DFT results

Q: What does HSE06+D3 give for Bi3Sb2ScTe9 (space group No. 156) (ε_[11-20] = +1%, uniaxial)?
A: The calculated min. direct gap is 0.621 eV, the strain-induced change in total energy is 0.591 meV atom⁻¹ and the uniaxial stress (+ tensile, − compressive) is 0.561 GPa.